First-principles data

We ran PBE+D3(BJ) on ordered MgI0.75Br1.25 (#8) and found that its mean bond length at the Br site for 3-fold coordination is 2.695 Å and its mean bond length at the I site for 3-fold coordination is 2.876 Å.